| formula | symmetry | theory | remark | ΔEf [eV/atom] |
|---|---|---|---|---|
| MgCdHg4S6 | Cm | DFT-LDA | doubtful: it includes the strain energy of another functional's geometry | -0.5 |